{"formula": "a-HfO₂ with 6.7 OH/nm²", "case": "reaction O-H* + TaCl5 → O-TaCl4* + HCl (first ligand exchange), 1.19 nm² cell", "xc": "rev-vdW-DF2//r²SCAN+rVV10", "remark": "not checked against measurements; one patch of a glass that a learned potential made", "E(separated products) − E(separated reactants) [eV]": -1.75, "reaction energy at the most stable site found, from separated reactants to separated products [eV]": -1.85, "pre-desorption reaction energy, from separated reactants to adsorbed products [eV]": -2.25, "desorption energy of the gaseous product [eV]": 0.50}